DFT results

A Zn atom (bonded to 4 O; 2.64 Å from the defect) at an O vacancy (charge 0; the missing O was bonded to 2 In and 2 Zn; nearest metals In at 1.4 Å, Zn at 2.2 Å, Zn at 2.6 Å, Zn at 2.6 Å and In at 2.7 Å) in In-Ga-Zn oxide (amorphous, 5:1:6 metal atomic ratio) was studied in r2SCAN meta-GGA (remark: not checked against measurements; a learned potential made the glass; with the core hole its sign may differ), where its initial-state Zn 1s binding energy relative to the average for zinc in the defect-free film equals 0.15 eV and its Zn 1s binding energy shift in the initial-state approximation, relative to the same atom without the defect equals 0.26 eV.

the aqueous oxidation of the Si-Si bond of Si(OSiH3)3-SiH3 (a cluster model of silicon under its native oxide) by peracetic acid (3 further explicit waters, etchant at 1 mol/L, multistep oxidation) was studied in r2SCAN-D4/SMD//B3LYP-D4 (remark: this method missed its lab check), where its free energy of the pre-reaction complex with respect to the isolated reactants at 25 °C equals 26.7 kJ/mol, its Gibbs free energy of the intermediate (adduct) relative to the separated reactants at 25 °C equals 57.2 kJ/mol, its TS2 free energy at 25 °C referenced to infinitely separated reactants (Si-O bond making, Si-Si and O-O bond breaking, 2 H transfers) equals 46.8 kJ/mol and its relative free energy of the product complex (PC) at 25 °C, with the sum of the isolated reactants set to zero equals -507.2 kJ/mol.

C_Si in diamond cubic Si (charge 0, Td symmetry, local vibrational mode: the only one, 3-fold degenerate) was studied in HSE06 at r2SCAN's lattice, where its harmonic frequency calculated in the 64-atom host supercell with one k-point equals 614 1/cm.

An O atom (bonded to 1 In, 1 Ga and 1 Zn; 3.09 Å from the defect) at an O vacancy (charge 0; the missing O was bonded to 2 In and 2 Ga; nearest metals In at 1.6 Å, Ga at 2.0 Å, Ga at 2.4 Å, In at 2.6 Å and Zn at 2.9 Å) in amorphous InGaZnO₄ was studied in LAK on r2SCAN geometries (remark: such values missed their lab check; a learned potential made the glass), where its electric quadrupole coupling constant C_Q of the O-17 nucleus equals 3.82 MHz.

Within CCSD(T)//ωB97X-D3(BJ), electron-impact ion-pair formation from gas-phase HfO(OH)₂ giving Hf(OH)₂⁺ and O⁻ (remark: not checked against measurements) is found to have a thermodynamic threshold (T = 0 K) of 12.13 eV.

Within transition-state theory on HSE06-D3(BJ)//r2SCAN+rVV10, the reaction N-H* + Ru(tmm)(CO)3 → N-Ru(CO)3(tmm·H)* (Ru(tmm)(CO)3 = tricarbonyl(trimethylenemethane)ruthenium) at a full inhibitor layer of benzotriazole (bound by benzotriazole + NH2* → C6H4N3* + NH3; 3.4 per nm²) on amorphous Si₃N₄ with surface densities of 4.3 NH₂ and 4.3 NH per nm² (1.16 nm² cell, gas at 10 Pa) (remark: not checked against measurements; a higher saddle may lie on the way; from a constrained structure, not a true saddle; its edge-sharing tetrahedra may be unusually reactive; one patch of a glass that a learned potential made; the slab has a lower form; the true top may be higher; with estimated vibrations) is found to have an Arrhenius activation energy of the reaction from the adsorbed state at 250 °C of 3.15 eV, a log10[k(250 °C)/s⁻¹] for the adsorbed precursor state reacting of -17.1, a log kb (base 10, backward reaction, s⁻¹) at 250 °C of 6.9 and a log10(forward TOF / s⁻¹) at 250 °C, without the back reaction of -25.6.

Within DFT (PBEsol), polar orthorhombic (Pca21) HfO2 with N on 3.12% of the anion sites and compensating vacancies on 1.56% of the O sites ((001) film at +2% biaxial strain, Hf32O61N2 cell) (remark: not checked against measurements) is found to have an average clamped static dielectric constant of 24.5, a static dielectric constant normal to the film at fixed strain of 24.4, a one third of the trace of the optical dielectric tensor of 5.21, a static dielectric constant along the long a axis at fixed strain of 21.7, a static relative permittivity εr along the b axis at constant strain of 27.3 and a static dielectric constant along the polar c axis at fixed strain of 24.4.

InMe3 adsorbed on hydroxylated bixbyite In2O3(111), with 3.4 bridging OH per nm² (coverage 0.56 per nm², intact) was studied in r2SCAN+rVV10 (remark: at best metastable, as a reacted form is lower in r2SCAN+rVV10), where its min. d(In–O), adsorbate In to surface O equals 2.27 angstrom and its largest-magnitude change in In-C bond length on adsorption (signed) equals 0.053 angstrom.

Within transition-state theory on r2SCAN+rVV10, trimethylaluminium adsorbed on pristine Ru(0001) (1.01 nm² cell, gas at 10 Pa) is found to have a log10 θeq of the intact molecule at 250 °C, neglecting reactions of 0.0.

Within ωB97M(2) with measured sublimation enthalpies and rev-vdW-DF2's formation energy of the solid, the reaction RhH(PF3)4(g) + SiH3CH3(g) → RhSi(s) + 4 PF3(g) + 3/2 H2(g) + CH4(g) (remark: the same calculation in ωB97M-V missed its lab check) is found to have a heat of reaction at 298 K (ΔH) of 0.14 eV.

Within HSE06-D3//r2SCAN+rVV10, NH3 adsorbed on fluorinated hexagonal La2O3(0001), with 15.0 F per nm² (coverage 0.83 per nm², intact) (remark: not checked against measurements; one of several forms of this termination; the surface is metastable, as it has a lower form) is found to have an adsorption energy (negative if bound) of -0.92 eV.

Within HSE06 hybrid DFT, Mnᵢ in diamond-cubic Ge (remark: an unsure finite-size correction; a lower state may be missing; this method missed its lab check on levels) is found to have a ZPL energy for hole capture by the +1 charge state of 0.47 eV, a lattice reorganization energy λ (h⁺ capture, initial q = +1) of 0.16 eV, a mean energy of the phonons coupled to hole capture by a centre of charge +1 of 24 meV, a lower-bound Huang-Rhys factor for capture of a hole by the defect with charge +1 of 6.6, a classical activation barrier to radiationless hole capture at a centre of charge +1 of 0.15 eV and an Eem (radiative h⁺ capture, initial charge +1) of 0.31 eV.

Within DD-PBE0 on r2SCAN+rVV10 geometries, the 8-formula-unit SrTiO₃ perovskite supercell with 7 Hf substituted for Ti (one quasi-random cell, stress-free, space group P-1) (remark: not checked against measurements) is found to have a calculated energy gap of 5.20 eV.

Within rev-vdW-DF2, SiH3Cl adsorbed on Si-terminated HfSi(210) (axes b < c < a) (remark: this method missed its lab check on binding energies) is found to have a Gibbs adsorption energy within the harmonic approximation at 200 °C and 10 Pa of -0.34 eV, a Gibbs adsorption energy within the harmonic approximation at 300 °C and 10 Pa of -0.08 eV and a Gibbs adsorption energy within the harmonic approximation at 400 °C and 10 Pa of 0.18 eV.

Within ωB97M-V/SMD//B3LYP-D4, the aqueous cleavage of the Si-O bond of Si(OH)3-OHf(OH)3 (a cluster model of a silicate of Hf) by HF (3 further explicit waters, etchant at 1 mol/L, associative path) (remark: this method missed its lab check; the change with temperature is unreliable; the metal has fewer neighbors than in many solids, so may react far more easily than its film; the metal may hold too few waters; forms with a further bridge, which can be much lower, were left out) is found to have an overall free-energy barrier ΔG‡ (80 °C, largest climb from the reactants or any earlier minimum) of 66.0 kJ/mol and a log₁₀(k_TST/s⁻¹) per bond (80 °C, [etchant] = 1 M) of 3.1.

wurtzite GaN with La on 8.33% of the cation sites ((0001) film at 0% biaxial strain, one quasi-random Ga44La4N48 cell) was studied in DFT-LDA (remark: not checked against measurements), where its lattice parameter a equals 3.222 angstrom and its c-axis lattice constant equals 5.208 angstrom.